Computed values

compound	method	remark	result
BAs(110) (F4̄3m) on a GaF₃(011̄2) (R3̄c) substrate	r2SCAN+rVV10	-	work of separation (WoS) 0.98 J/m2; closest atomic contact across the interface 1.44 Å; interface dipole Δ -1.79 eV
Hg0.0625Mg0.9375S/Ge on Ge(110)	HSE06+SOC	this method failed a lab check: barrier for electrons	CBO (Ge − Hg₀.₀₆₂₅Mg₀.₉₃₇₅S) -0.162 eV